Simulation summary

PBEsol run on MgY2ScC (#123) finished: enthalpy of formation = -0.28 eV per atom
r2SCAN run on Ba3BeN2O (P4/mmm) finished: enthalpy of formation = -1.39 eV per atom
HSE06 run on NbRu5 (#65) finished: enthalpy of formation = -0.09 eV per atom
r2SCAN+SOC run on K3NaN4F2 (#8) (remark: doubtful: it includes the strain energy of another functional's geometry) finished: enthalpy of formation = -1.22 eV per atom
PET-OMat-S (machine-learned potential) run on SrAlGaS2Se2 (#40) finished: enthalpy of formation = -1.24 eV per atom
PBEsol run on GaPTe2 (#166) finished: enthalpy of formation = 0.03 eV per atom
SCAN run on Na3BiSe4 (#121) (remark: doubtful: it includes the strain energy of another functional's geometry) finished: enthalpy of formation = -0.68 eV per atom
r2SCAN+D3(BJ) run on Zr3S2Se2Te2 (#156) finished: enthalpy of formation = -1.50 eV per atom
LDA run on Ti5WAu2 (#115) finished: enthalpy of formation = -0.36 eV per atom
r2SCAN run on Zr2IrNi3 (#166) finished: enthalpy of formation = -0.56 eV per atom
HSE06 run on Sc3NbN4 (Cmmm) finished: enthalpy of formation = -1.88 eV per atom
r2SCAN run on AgMg2AlS4 (#121) finished: enthalpy of formation = -1.31 eV per atom
r2SCAN run on Li2PdH6 (#225) finished: enthalpy of formation = -0.23 eV per atom
rVV10 run on InGa2TeSe2 (#156) finished: enthalpy of formation = -0.43 eV per atom
r2SCAN+D3(BJ) run on BaSrZnB2O6 (#8) finished: enthalpy of formation = -2.77 eV per atom
LDA run on Sc2ZrTiAu8 (I4/mmm) (remark: doubtful: it includes the strain energy of another functional's geometry) finished: enthalpy of formation = -0.71 eV per atom